formula	system	theory	remark	ν̃_harm of the band's lowest-wavenumber component [1/cm]	harmonic wavenumber of the highest mode in the band [1/cm]	harmonic wavenumber ν̃ probed by a surface-normal electric field [1/cm]	harmonic frequency ω as probed by a surface-parallel IR field [1/cm]
(101)-oriented alpha-cristobalite SiO2 with 4.9 Q3 Si-OH surface sites per nm²	band of the bend of CH bonded to two C and Hf (the 5th highest in wavenumber of 6 such; 4 modes per cell) at the reacting site after the step O-H* + HfCp2Me2 → O-Hf(C5H5)2Me* + CH4, slab model with a cell area of 1.6 nm²	r2SCAN+rVV10	such values missed their lab check in r2SCAN+rVV10; the product may have lower forms	912	941	931	926